Compound & Theory & Energy relative to the initial configuration [eV] \\
\hline
Si: silicon with 2 Pd and 1 H added, in charge state −1, structure 9f990c & PBEsol & -0.11 \\